ZrS3 (space group P21/m) by r2SCAN+rVV10 → mean Zr on-site force constant 238 N/m, mean S on-site force constant 153 N/m
MnCrO4 (space group Cmcm) by r2SCAN+U → mean Mn on-site force constant 140 N/m, mean Cr on-site force constant 932 N/m, mean O on-site force constant 245 N/m
SiF4 (space group I-43m) by r2SCAN+rVV10 → mean Si on-site force constant 899 N/m, mean F on-site force constant 247 N/m
B2 MgPd by r²SCAN → mean Mg on-site force constant 95 N/m, mean Pd on-site force constant 86 N/m
LaGeS3 (space group P21/c) by r²SCAN → mean La on-site force constant 90 N/m, mean Ge on-site force constant 278 N/m, mean S on-site force constant 117 N/m
CoVO3 (space group P-1) by r2SCAN+U → mean Co on-site force constant 170 N/m, mean V on-site force constant 371 N/m, mean O on-site force constant 211 N/m
CrSbS4 (space group C2/m) by r2SCAN+rVV10 → mean Cr on-site force constant 196 N/m, mean Sb on-site force constant 224 N/m, mean S on-site force constant 133 N/m
AlCr4Se8 (space group F-43m) by r²SCAN → mean Al on-site force constant 150 N/m, mean Cr on-site force constant 136 N/m, mean Se on-site force constant 120 N/m
La3O3S (space group R-3) by r²SCAN → mean La on-site force constant 172 N/m, mean O on-site force constant 112 N/m, mean S on-site force constant 90 N/m
orthorhombic ErFeO3 by r2SCAN+U → mean Er on-site force constant 228 N/m, mean Fe on-site force constant 259 N/m, mean O on-site force constant 186 N/m
Nd2HgO4 (space group C2/m) by r²SCAN → mean Nd on-site force constant 216 N/m, mean Hg on-site force constant 253 N/m, mean O on-site force constant 159 N/m
ThNiSn (space group F-43m) by r²SCAN → mean Th on-site force constant 165 N/m, mean Ni on-site force constant 63 N/m, mean Sn on-site force constant 123 N/m
SrTe2F10 (space group C2/c) by r2SCAN+rVV10 → mean Sr on-site force constant 78 N/m, mean Te on-site force constant 493 N/m, mean F on-site force constant 126 N/m
Ba2NF (space group R-3m) by r²SCAN → mean Ba on-site force constant 78 N/m, mean N on-site force constant 59 N/m, mean F on-site force constant 24 N/m
layered LiRhO2 (space group R-3m) by r²SCAN → mean Li on-site force constant 33 N/m, mean Rh on-site force constant 500 N/m, mean O on-site force constant 205 N/m
YRh4B4 (space group P42/nmc) by r²SCAN → mean Y on-site force constant 110 N/m, mean Rh on-site force constant 209 N/m, mean B on-site force constant 144 N/m
SrLaAlO4 (space group I4mm) by r²SCAN → mean Sr on-site force constant 153 N/m, mean La on-site force constant 209 N/m, mean Al on-site force constant 299 N/m, mean O on-site force constant 176 N/m
Ba2Cd2Sb3 (space group C2/m) by r2SCAN+rVV10 → mean Ba on-site force constant 59 N/m, mean Cd on-site force constant 60 N/m, mean Sb on-site force constant 86 N/m
weberite-type Na2NiInF7 (space group Pnma) by r2SCAN+U → mean Na on-site force constant 49 N/m, mean Ni on-site force constant 263 N/m, mean In on-site force constant 320 N/m, mean F on-site force constant 113 N/m
Sr3CaMn2O5S2 (space group I-4m2) by r²SCAN → mean Sr on-site force constant 108 N/m, mean Ca on-site force constant 108 N/m, mean Mn on-site force constant 295 N/m, mean O on-site force constant 162 N/m, mean S on-site force constant 84 N/m
PtP2S6 (space group R3) by r2SCAN+rVV10 → mean Pt on-site force constant 286 N/m, mean P on-site force constant 378 N/m, mean S on-site force constant 168 N/m
BaCuScSe3 (space group Cmcm) by r²SCAN → mean Ba on-site force constant 63 N/m, mean Cu on-site force constant 64 N/m, mean Sc on-site force constant 92 N/m, mean Se on-site force constant 101 N/m
CaZnOSe (space group P63mc) by r²SCAN → mean Ca on-site force constant 101 N/m, mean Zn on-site force constant 138 N/m, mean O on-site force constant 149 N/m, mean Se on-site force constant 122 N/m
Ba4Y2Cu6O13 (space group Pmmm) by r²SCAN → mean Ba on-site force constant 98 N/m, mean Y on-site force constant 167 N/m, mean Cu on-site force constant 229 N/m, mean O on-site force constant 139 N/m
KSmTe2 (space group R-3m) by r2SCAN+rVV10 → mean K on-site force constant 31 N/m, mean Sm on-site force constant 94 N/m, mean Te on-site force constant 74 N/m
GaSiAsSe (space group P3m1) by r2SCAN+rVV10 → mean Ga on-site force constant 163 N/m, mean Si on-site force constant 206 N/m, mean As on-site force constant 162 N/m, mean Se on-site force constant 140 N/m
Ba2ZrTe2S2 (space group I4/mmm) by r2SCAN+rVV10 → mean Ba on-site force constant 51 N/m, mean Zr on-site force constant 148 N/m, mean Te on-site force constant 67 N/m, mean S on-site force constant 106 N/m
β-PtO2 (space group Pnnm) by r²SCAN → mean Pt on-site force constant 648 N/m, mean O on-site force constant 297 N/m
LaP5 (space group P21/m) by r²SCAN → mean La on-site force constant 112 N/m, mean P on-site force constant 185 N/m
M'-type TbTaO4 by r²SCAN → mean Tb on-site force constant 227 N/m, mean Ta on-site force constant 592 N/m, mean O on-site force constant 234 N/m
TiO(IO3)2 (space group Cmc21) by r2SCAN+rVV10 → mean Ti on-site force constant 340 N/m, mean I on-site force constant 576 N/m, mean O on-site force constant 216 N/m
Li2CaHfF8 (space group I-4) by r²SCAN → mean Li on-site force constant 70 N/m, mean Ca on-site force constant 156 N/m, mean Hf on-site force constant 460 N/m, mean F on-site force constant 124 N/m